Simulation summary

Task: estimate the PET-OMat-S (machine-learned potential) result for Ag1 In1 Ni3 (P-1).
Answer: G_Hill 38.44 GPa, polycrystalline Young's modulus (Hill) 104.6 GPa, polycrystalline Poisson's ratio ν (Hill average) 0.361, longitudinal wave velocity of the polycrystalline aggregate 4.359 km s⁻¹, polycrystalline transverse sound velocity 2.034 km s⁻¹ and θ_D^el 281.2 K

Task: estimate the HISS result for Co (Fm-3m) (-1% uniaxial strain along [001]).
Answer: calculated band gap 0.00 eV
Experimentally, unstrained Co (A1, Fm-3m) has a band gap of 0 eV (metallic, no gap).